Calculated properties

Within r2SCAN+rVV10, a Pbcn Hf₀.₅Zr₀.₅O₂ (100) slab in vacuum (6 cation layers) (indexed on a 4.9 × 5.7 × 5.2 Å cell, Hf and Zr in alternate planes, at -3% biaxial strain, bare) (remark: not checked against measurements; the film left that phase as it relaxed, and what it became depends on the search; the k-mesh can miss a band edge) is found to have an ionization energy averaged over both surfaces of 7.67 eV, an electron affinity averaged over both surfaces of 3.65 eV and a computed E_gap (counting any surface states) of 4.02 eV.

a free-standing rutile (P42/mnm) TiO₂(110) slab with 4 cation layers (2×1 cell, with 1 × (O replaced by 2 F) on each face per 38 Å² cell) was studied in one-shot HSE06 on r2SCAN+rVV10 orbitals and geometries (remark: this method missed its lab check; the k-mesh can miss a band edge), where its ionisation energy I from bulk Ev (mean of top and bottom faces) equals 8.75 eV.

Within one-shot HSE06 on r2SCAN+rVV10 orbitals and geometries, an unsupported (112) nanosheet comprising 8 cationic layers of t-HfO₂ (P42/nmc) (indexed on a 3.6 × 3.6 × 5.2 Å cell, with 1 H2O taken up on each face per 36 Å² cell) (remark: this method missed its lab check; it may have no barrier to the lower form; sensitive to the arrangement of H; only metastable; the k-mesh can miss a band edge) is found to have an IP (bulk VBM, higher-vacuum-level side) of 8.73 eV and an ionisation energy I from bulk Ev at the face with lower E_vac of 8.54 eV.

Within r2SCAN+rVV10, a freestanding ZrO₂ membrane with (111) faces and 5 cation layers, derived from the monoclinic P21/c polymorph (with 3 H2O taken up on each face per 49 Å² cell) (remark: the same calculation in HSE06 missed its lab check; sensitive to the arrangement of H; the k-mesh can miss a band edge) is found to have an ionisation energy I from bulk Ev (mean of top and bottom faces) of 6.74 eV.

an isolated AlN(0001) slab of 7 cation planes built from the P6_3mc wurtzite phase (2×2 cell, with 3 × (OH⁻ added on the positive face and H⁺ added on the negative face) per 33 Å² cell) was studied in r2SCAN+rVV10 (remark: not checked against measurements; sensitive to the arrangement of H; the k-mesh can miss a band edge), where its ionization energy at the positive polar face equals 5.37 eV, its VBM depth below the vacuum level of the negative polar face equals 3.49 eV, its χ (P⁺ surface) equals 2.67 eV, its electron affinity (EA) on the face with negative polarisation charge equals 0.79 eV and its computed E_gap (counting any surface states) equals 2.70 eV.

Within one-shot HSE06 on r2SCAN+rVV10 orbitals and geometries, a freestanding (110)-oriented film of rocksalt MgO (Fm-3m, 10 cation layers thick) (2×2 cell, with 1 × (O replaced by 2 F) on each face per 50 Å² cell) (remark: this method missed its lab check; the k-mesh can miss a band edge) is found to have an ionisation energy I from bulk Ev (mean of top and bottom faces) of 7.55 eV.